With HSE06 ΔSCF, we obtain for an O atom (bonded to 2 Al at 1.81 to 1.92 Å and 2 Zn at 1.98 to 2.17 Å; 3.4 Å from the defect's centre; at the interface) at N on O's site with added H (charge 0; 1.7 Å into the amorphous InGaZn4O7 from the interface) in a stack of amorphous Al2O3 on amorphous InGaZn4O7 (remark: atoms' shifts narrowly missed their lab check; one small model of the interface) a core-level O 1s binding-energy shift (relative to the mean line inside the atom's own layer without the defect) of 0.00 eV.
With ωB97M-V//ωB97X-D3(BJ), we obtain for the gas-phase dissociative ionization e⁻ + Nb(SiMe3)Cl4 → NbCl4 + SiMe3⁺ + 2 e⁻ (remark: not checked against measurements) a thermochemical threshold energy at 0 K of 7.67 eV.
Calculations on one impact of a neutral 25 eV Kr atom on (2×1)-O phase on Mo(110), with half a monolayer of O in threefold hollow sites (normal incidence, aimed 0.1 Å from the highest Mo atom, on a line passing 1.77 Å from O 1.1 Å above the top and 1.78 Å from O 1.1 Å above the top, slab at 0 K, at the moment of greatest force on the projectile) with RPBE on r²SCAN geometries (remark: not checked against measurements; one trajectory, not a mean) yield a potential energy (relative to the slab at rest and the projectile far away) of 15.53 eV.
With r²SCAN on HSE06 geometries, we obtain for a Be-on-Si substitution neighboring a Mg-on-Si substitution (Be(Si)–Mg(Si)) in 4H-silicon carbide (4H polytype, charge 0, spin 1, on the hexagonal site of Si and the hexagonal site of Si, about C1 symmetry, nucleus: C with 3 Si at 1.85 to 1.87 Å and 1 Mg at 2.13 Å, with the most spin, mean of 2 alike) (remark: may be spin-contaminated; in a test radical the isotropic part was over 25% off the all-electron value) an isotropic ¹³C hyperfine coupling a of 32.1 MHz and an axial ¹³C hyperfine coupling b (A∥ = a + 2b) of 20.8 MHz.